Computed values

B1 lithium chloride, (001)-plane biaxial strain: +1% by WC → calculated direct band gap 6.252 eV; vs measured: unstrained LiCl (rock salt, Fm-3m): band gap = 9.4 eV (mostly low-temperature values)